Within GGA-PBE, the RbLaCl4(11-20) surface (No. 166) (5.1 Å film) is found to have a conduction band minimum below the vacuum level of 2.61 eV.
Within r2SCAN meta-GGA, the Hf2TiC3(010) surface (No. 71) (9.0 Å film) (remark: doubtful: it includes the strain energy of another functional's geometry) is found to have a surface energy γ of 1.81 J m⁻².
A two-dimensional crystal of Janus PtSSe (No. 156) (1 layer) was studied in vdW-DF-C09 (remark: doubtful), where its valence band maximum below the vacuum level equals 5.70 eV.
Within rev-vdW-DF2, AuInSeTe (No. 160) (remark: doubtful: it includes the strain energy of another functional's geometry) is found to have a ΔHf of -0.14 eV per atom.